First-principles data

CaY$_{2}$HfAs$_{4}$ (P2/m, no. 10); r2SCAN meta-GGA; Fermi-level density of states 0.12 per eV per atom
La$_{2}$Mg$_{3}$Ag$_{2}$ (C2/m, no. 12); r2SCAN meta-GGA; Mg–Ag nearest-neighbor distance 2.82 angstrom; La–Ag nearest-neighbor distance 3.08 angstrom
calcium chloride iodide (Pnma, no. 62); r2SCAN+rVV10; mean atomic volume 34.2 A^3/atom
Ca$_{2}$Mg$_{3}$Au$_{2}$ (C2/m, no. 12); r2SCAN meta-GGA; mean atomic volume 23.8 A^3/atom